Calculated properties

rhombohedral Al9LaY2 (R-3m) by r²SCAN => incompressibility 82 GPa
orthorhombic In6Sc5Zr (Immm) by r²SCAN => number of 3d electrons per scandium atom in filled states 1.9, normalized first moment of the occupied Sc 3d projected density of states about EF -1.47 eV, number of 4d electrons per zirconium atom in filled states 3.1, normalized first moment of the occupied Zr 4d projected density of states about EF -1.76 eV, number of 5s electrons per indium atom in filled states 1.1, normalized first moment of the occupied In 5s projected density of states about EF -6.00 eV
rhombohedral Al3La2Mn (R-3m) by r²SCAN => mean Bader charge on lanthanum atoms 1.08 e, mean Bader charge on manganese atoms -0.35 e, mean Bader charge on aluminum atoms -0.60 e
V6O7F5 (P1) by r²SCAN+U => B/G ratio 2.25, longitudinal sound velocity 7.88 km/s, transverse wave speed cT 4.16 km/s, Debye velocity 4.65 km/s, Debye temp. 627 K, minimum lattice contribution to the thermal conductivity 1.8 W/m·K
monoclinic K3Ni2O6Sb (C2/m) by r²SCAN+U => volume per atom 13 Å³ per atom
monoclinic RuSi2Zr2 (C2/m) by r²SCAN => ħω_p 2.54 eV, square root of the mean-square Fermi velocity 3.26 ×10⁵ m/s, ρλ 26.2 ×10⁻¹⁶ Ω m², smallest intraband plasma frequency 2.21 eV, Drude plasma energy (maximum over directions) 2.84 eV, resistivity × MFP along the best axis 22.4 ×10⁻¹⁶ Ω m²
rhombohedral Ra4Mn3CmO12 (R-3m) by r²SCAN+U => local magnetic moment on Cm 5.72 μB
SrCuZn2Ga (Imm2) by r²SCAN => average Bader volume of Sr 18.8 Å^3, average Bader volume of Cu 19.1 Å^3, average Bader volume of Zn 19.3 Å^3, average Bader volume of Ga 20.5 Å^3